The point defect Lu_{La} in AlLa3S7Zn (space group P6_3) (1 in 12) was studied in HSE06 (remark: doubtful: the cell isn't fully relaxed), where its substitution energy equals 1.01 eV. Within AM05, the point defect Te_{Cd} in chalcopyrite cadmium germanium arsenide (space group I-42d) (1 in 8) (remark: doubtful: it includes the strain energy of another functional's geometry) is found to have a substitution energy of 1.71 eV. N substituting for B in CaPt3B (space group P-6m2) (1 in 6) was studied in r2SCAN, where its substitution energy equals 4.64 eV. Within PBEsol, the point defect Pb_{In} in FeHf6In2 (space group P-62m) (1 in 6) (remark: doubtful) is found to have a substitution energy of 0.01 eV.